We ran rev-vdW-DF2 on N2O* → NO* + N* on Rh(111) with 2.5 Me-amd per nm² (1.57 nm² cell, Me-amd: N,N'-dimethylacetamidinate) (remark: not checked against measurements) and found that its reaction energy (each species adsorbed separately) is -1.86 eV.

When a Zn atom (bonded to 4 O at 1.92 to 2.05 Å) (the higher in coupling of 2 such) in In-Zn-O in the amorphous phase (In:Zn at. ratio 1:2) (pristine structure from quench run 5) is calculated with r²SCAN with semicore states (remark: such values missed their lab check; a learned potential made the glass), the quadrupole coupling C_Q of ⁶⁷Zn is 43.8 MHz.

When an O atom (bonded to 3 In and 1 Ga; 3.53 Å from the defect) at an O vacancy holding two H (charge +2; as one H on metal and a hydroxyl; the missing O was bonded to 1 In and 2 Ga; nearest metals Ga at 1.8 Å, Ga at 2.0 Å, In at 2.6 Å, In at 3.3 Å and In at 3.3 Å) in amorphous In-Ga oxide (In:Ga = 2:1) is calculated with r2SCAN meta-GGA (remark: such values missed their lab check; a learned potential made the glass; includes a lasting rearrangement of the glass), the quadrupole coupling C_Q of ¹⁷O is -3.72 MHz and the field-gradient asymmetry η is 0.40.

We ran r²SCAN+rVV10 on the reaction In-O + HBr → In-Br + H-O of one molecule with one In-O bond in InGaZnO4 glass (min. found across such bonds) (remark: this method missed its lab check on reaction energies; a learned potential made the glass; the search is unsure in glasses with a metal; includes a lasting rearrangement of the glass) and found that its reaction energy (from the free gas and the empty glass, negative if favourable) is -0.39 eV.

We ran r2SCAN meta-GGA on interstitial O in a non-crystalline In-Ga-Zn mixed oxide (In:Ga:Zn = 2:3:1 by moles of metal) (where the defect of charge 0 is a peroxide species, first O coordinated to Ga at 2.09 Å and In at 2.26 and 2.42 Å, second to In at 2.18 and 2.28 Å) (remark: a learned potential made the glass; not checked against measurements, and a related check on crystals missed; a single hole may be bound too weakly; one site in one model; includes a lasting rearrangement of the glass; a lower form of another sort isn't counted) and found that its transition level below conduction band (0/-1) is 0.65 eV, its transition level below conduction band (-1/-2) is 1.38 eV, its transition level above valence band (0/-1) is 1.05 eV and its transition level above valence band (-1/-2) is 0.33 eV.

When aqueous-phase [Rh(C2H7NO)(H2O)4]3+ (octahedral, singlet, ligand bound by 1 alcohol OH and 1 amine N, protonated at coordinated alcohol O; ligand, in any protonation state: ethanolamine) is calculated with B3LYP-D4/C-PCM with 12 explicit outer waters, the mean bond length from Rh to the ligand's amine N is 2.029 Å, the mean bond length from Rh to the ligand's alcohol OH is 2.055 Å, the mean bond length from Rh to water is 2.068 Å, the number of hydrogen bonds donated to the outer waters is 10 and the number of hydrogen bonds accepted from the outer waters is 3.

When the protolytic elimination of HCl from RuCl2(CO)3 + CH3OH to form Ru(CH3O)Cl(CO)3 in the gas phase is calculated with ωB97X-D3(BJ), the Ru-Cl distance (reacting bond in the first reactant) is 2.31 Å, the Ru-Cl Mayer bond order (reacting bond in the first reactant) is 0.95, the Hirshfeld charge on the Ru in the first reactant is 0.39 e, the H-O distance (reacting bond in the second reactant) is 0.96 Å and the H-O Mayer bond order (reacting bond in the second reactant) is 0.98.

When the oxygen vacancy with an added fluorine atom near the interface of SiO2 deposited on the polar faces of GaN (interface 1 between GaN (Ga face, (0001)) and amorphous SiO2, 0.7 Å into the SiO2) is calculated with r2SCAN meta-GGA (remark: one site in one model; not checked against measurements), the binding energy (positive if bound) relative to interstitial F 4.2 Å into the amorphous SiO2 (Fermi level at the VBM of GaN) is 3.60 eV.